Calculated properties

## Zn0.375Cd0.625S0.0625Se0.9375/In0.1875Al0.8125As0.5Sb0.5 heterojunction, pseudomorphic on ZnS0.25Te0.75(110)
HSE06 with spin–orbit coupling results
VBO (Zn0.375Cd0.625S0.0625Se0.9375 − In0.1875Al0.8125As0.5Sb0.5): -1.07 eV
calculated bandgap of Zn0.375Cd0.625S0.0625Se0.9375: 1.66 eV
calculated bandgap of In0.1875Al0.8125As0.5Sb0.5: 1.40 eV

## Zr3Ti2CuBi3 (space group P63/mcm)
r2SCAN+rVV10 results
remark: the magnetic order is undecided
total magnetic moment per atom: 0.00 μ_B/atom

## Ba6Ga2O8(O2) (space group I4/m)
r2SCAN meta-GGA results
volume: 17.9 Å³/atom

## Al3Pt on top of a-HfO2
r2SCAN meta-GGA results
remark: a learned potential made the glass
electrode work function (WF) after interface cleavage: 4.14 eV
unrelaxed interfacial separation energy per unit area: 2.22 J m⁻²

## Fm-3m ThSe(100) on Pnma PtSi(100)
r2SCAN+rVV10 results
ideal work of separation (W_sep): 2.27 J m⁻²
shortest interatomic distance across the interface: 2.73 Å
contact potential difference Φ(ThSe) − Φ(PtSi): -2.49 eV

## lithium peroxide (0001) covered by hexagonal carbon(0001)
r2SCAN+rVV10 with HSE06 band edges results
remark: this method failed a lab check: a barrier's change between two metals on one substrate
electron Schottky barrier: 3.28 eV
hole Schottky barrier: 1.08 eV

## Pnma SrCaSi(100) on I41/amd ZrSiO4(110)
r2SCAN+rVV10 results
ideal work of separation (W_sep): 0.755 J m⁻²
shortest interatomic distance across the interface: 2.34 Å
dipole-induced potential shift at the interface: -1.71 eV

## tungsten diselenide (0001)/strontium titanate (100)
r2SCAN+rVV10 with HSE06 band edges results
VBO (WSe2 − SrTiO3): 1.89 eV
CBO (WSe2 − SrTiO3): -0.0273 eV

## RbNdSe2(10-14) with a RbLaSe2(10-14) overlayer
r2SCAN+rVV10 results
ideal work of separation (W_sep): 0.890 J m⁻²
shortest interatomic distance across the interface: 3.00 Å
dipole-induced potential shift at the interface: -0.127 eV

## scandium(III) selenide (001) with a triiron silicide (110) overlayer
r2SCAN+rVV10 results
remark: this method failed a lab check: work of separation
ideal work of separation (W_sep): 1.70 J m⁻²

## strontium selenide (100)/boron carbide (010)
r2SCAN+rVV10 with HSE06 band edges results
VBO (SrSe − B4C): -0.378 eV
CBO (SrSe − B4C): -1.22 eV

## Pnnm CuSe2(010) on Cc Cu2GeS3(010)
r2SCAN+rVV10 results
shortest interatomic distance across the interface: 2.41 Å
dipole-induced potential shift at the interface: 0.0661 eV

## copper(I) chloride (110) with a monoclinic molybdenum dioxide (10-1) overlayer
r2SCAN+rVV10 results
shortest interatomic distance across the interface: 1.89 Å
dipole-induced potential shift at the interface: 1.23 eV

## AlInP2(001) [zincblende (100)] with a CaZn2As2(10-11) overlayer
r2SCAN+rVV10 results
ideal work of separation (W_sep): 0.818 J m⁻²
shortest interatomic distance across the interface: 2.32 Å
dipole-induced potential shift at the interface: -0.383 eV

## P-421m BaSe3(100) on R-3m RbSmO2(0001)
r2SCAN+rVV10 results
ideal work of separation (W_sep): 0.247 J m⁻²
shortest interatomic distance across the interface: 3.40 Å
dipole-induced potential shift at the interface: 2.62 eV

## zirconium diselenide (0001)/indium fluoride (0001)
r2SCAN+rVV10 with HSE06 band edges results
VBO (ZrSe2 − InF3): 5.06 eV
CBO (ZrSe2 − InF3): -0.534 eV